Simulation summary

A surface Zr atom (bonded to 6 O; 1.4 Å below the adsorbate-free surface's top heavy atom) beside reacted SiMe3Cl (split into C3H9Si (on O) and Cl (on Zr)) on hydroxylated (-111) surface of monoclinic ZrO2 with 4.5 bridging OH groups per nm² (0.75 nm⁻² coverage) was studied in HSE06 ΔSCF on r2SCAN+rVV10 geometries (remark: its lab check passed, but had no case like this; other products may be lower; less sure for a transition metal in a compound), where its Zr 3d5/2 relative binding energy (substrate line set to zero) equals 0.40 eV.